DFT results

Within HSE06-D3(BJ)//r²SCAN+rVV10, the reaction Cl* → Cl(g) (desorption of a radical) at a surface In atom on otherwise clean InP(001)-2×4 with mixed dimers (a neighbouring P bears nothing, 2.77 nm² cell) (remark: not checked against measurements) is found to have a desorption energy of 2.70 eV.
near-interfacial V_O in an amorphous HfO$_2$/In$_2$O$_3$ bilayer, both layers amorphous (in the amorphous HfO$_2$, 0.0 Å away from interface 1) was studied in DFT-HSE06 (remark: one site in one model; shallow levels aren't counted; a lower structure may be missing), where its stable charge across the gap of amorphous In2O3 equals 2 e.
Co(CO)$_3$(NO)/Co(0001) was studied in RPBE//rev-vdW-DF2 (remark: the same calculation in rev-vdW-DF2 missed its lab check; a ligand is bound by another atom than usual; some starts fell apart, so it may be short-lived), where its adsorption energy (negative if bound) equals -0.61 eV and its formation energy (against Co(s), CH4(g), H2O(g), NH3(g) and H2(g)) equals 8.12 eV.
Within DFT-r2SCAN, a Ga atom (neighbours O at 1.84, 1.85, 1.89 and 1.92 Å; nearest metal Ga at 3.14 Å; 4.67 Å from the defect) at an O vacancy (charge +1; the missing O was bonded to 2 Ga and 1 Zn; nearest metals Ga at 1.9 Å, Zn at 1.9 Å, Ga at 2.5 Å, Zn at 3.0 Å and Ga at 3.4 Å) in amorphous GaZnO_x (Ga/Zn = 1/1) (remark: not checked against measurements; a learned potential made the glass; this method's Ga and In couplings were 30 to 70% too small in two measured radicals; the isotropic part lacks core polarization; this form is never the stable one in HSE06) is found to have an isotropic ⁶⁹Ga hyperfine coupling of 23.0 MHz, a principal ⁶⁹Ga hyperfine value (smallest in size) of 21.0 MHz, a principal ⁶⁹Ga hyperfine value (middle in size) of 21.1 MHz and a principal ⁶⁹Ga hyperfine value (largest in size) of 26.9 MHz.